Ca2SiO4 [Pna21] was studied in a learned potential, harmonic, on a structure that the potential relaxed and DFT didn't, where its lowest Γ-point optical phonon frequency from a machine-learned potential (negative if imaginary) equals 81 cm^-1, its maximum phonon frequency at Γ from a machine-learned interatomic potential (no NAC) equals 1045 cm^-1, its MLIP-predicted frequency of the softest cell-doubling mode (negative for an unstable mode) equals 47 cm^-1, its highest phonon frequency from a machine-learned interatomic potential equals 1074 cm^-1, its average vibrational frequency calculated with a machine-learned force field equals 414 cm^-1 and its upper edge divided by lower edge of the lowest-frequency gap in the phonon spectrum computed with a machine-learning force field (1 without a gap) equals 1.1.
Y3Ni2Rh2Pb13 [P4_232, No. 208] (element: Y) was studied in a learned potential, harmonic, on a structure that the potential relaxed and DFT didn't, where its lowest Γ-point optical phonon frequency from a machine-learned potential (negative if imaginary) equals -17 cm^-1, its maximum phonon frequency at Γ from a machine-learned interatomic potential (no NAC) equals 182 cm^-1, its MLIP-predicted frequency of the softest cell-doubling mode (negative for an unstable mode) equals -14 cm^-1, its frequency of the most unstable phonon mode with a machine-learned interatomic potential (negative, or 0 if all modes are stable) equals -17 cm^-1 and its highest phonon frequency from a machine-learned interatomic potential equals 182 cm^-1.
Within a learned potential, harmonic, on a structure that the potential relaxed and DFT didn't, Li8Y [I4/mmm, No. 139] (element: Y) is found to have a lowest Γ-point optical phonon frequency from a machine-learned potential (negative if imaginary) of 38 cm^-1, a maximum phonon frequency at Γ from a machine-learned interatomic potential (no NAC) of 363 cm^-1, a MLIP-predicted frequency of the softest cell-doubling mode (negative for an unstable mode) of 27 cm^-1, a frequency of the most unstable phonon mode with a machine-learned interatomic potential (negative, or 0 if all modes are stable) of 0 cm^-1, a highest phonon frequency from a machine-learned interatomic potential of 363 cm^-1 and an average vibrational frequency calculated with a machine-learned force field of 204 cm^-1.
Within a learned potential, harmonic, on a structure that the potential relaxed and DFT didn't, NaMg3SbO6 [R-3c, No. 167] (element: Sb) is found to have a lowest Γ-point optical phonon frequency from a machine-learned potential (negative if imaginary) of -90 cm^-1, a maximum phonon frequency at Γ from a machine-learned interatomic potential (no NAC) of 778 cm^-1, a MLIP-predicted frequency of the softest cell-doubling mode (negative for an unstable mode) of -36 cm^-1, a frequency of the most unstable phonon mode with a machine-learned interatomic potential (negative, or 0 if all modes are stable) of -90 cm^-1 and a highest phonon frequency from a machine-learned interatomic potential of 794 cm^-1.
Cs2Rb2CdP2 [R-3m] (element: Rb) was studied in PET-OMAD, harmonic (on a structure that the potential relaxed and DFT didn't), where its lowest Γ-point optical phonon frequency from a machine-learned potential (negative if imaginary) equals 30 cm^-1, its maximum phonon frequency at Γ from a machine-learned interatomic potential (no NAC) equals 342 cm^-1, its MLIP-predicted frequency of the softest cell-doubling mode (negative for an unstable mode) equals 17 cm^-1, its frequency of the most unstable phonon mode with a machine-learned interatomic potential (negative, or 0 if all modes are stable) equals 0 cm^-1, its highest phonon frequency from a machine-learned interatomic potential equals 363 cm^-1 and its average vibrational frequency calculated with a machine-learned force field equals 95 cm^-1.
Li8Sb3 [Immm] was studied in a learned potential, harmonic, on a structure that the potential relaxed and DFT didn't, where its lowest Γ-point optical phonon frequency from a machine-learned potential (negative if imaginary) equals 68 cm^-1, its maximum phonon frequency at Γ from a machine-learned interatomic potential (no NAC) equals 385 cm^-1, its MLIP-predicted frequency of the softest cell-doubling mode (negative for an unstable mode) equals 42 cm^-1, its frequency of the most unstable phonon mode with a machine-learned interatomic potential (negative, or 0 if all modes are stable) equals 0 cm^-1, its highest phonon frequency from a machine-learned interatomic potential equals 396 cm^-1 and its average vibrational frequency calculated with a machine-learned force field equals 229 cm^-1.
BaW2P2 [Amm2, No. 38] was studied in PET-MAD, harmonic, on a structure that the potential relaxed and DFT didn't, where its lowest Γ-point optical phonon frequency from a machine-learned potential (negative if imaginary) equals 60 cm^-1, its maximum phonon frequency at Γ from a machine-learned interatomic potential (no NAC) equals 367 cm^-1, its MLIP-predicted frequency of the softest cell-doubling mode (negative for an unstable mode) equals 26 cm^-1, its frequency of the most unstable phonon mode with a machine-learned interatomic potential (negative, or 0 if all modes are stable) equals 0 cm^-1, its highest phonon frequency from a machine-learned interatomic potential equals 376 cm^-1 and its average vibrational frequency calculated with a machine-learned force field equals 195 cm^-1.
Ac2Ni2Cl [P-6m2, No. 187] (element: Cl) was studied in PET-MAD, harmonic (on a structure that the potential relaxed and DFT didn't), where its lowest Γ-point optical phonon frequency from a machine-learned potential (negative if imaginary) equals 44 cm^-1, its maximum phonon frequency at Γ from a machine-learned interatomic potential (no NAC) equals 210 cm^-1, its MLIP-predicted frequency of the softest cell-doubling mode (negative for an unstable mode) equals 19 cm^-1, its frequency of the most unstable phonon mode with a machine-learned interatomic potential (negative, or 0 if all modes are stable) equals 0 cm^-1, its highest phonon frequency from a machine-learned interatomic potential equals 210 cm^-1 and its average vibrational frequency calculated with a machine-learned force field equals 100 cm^-1.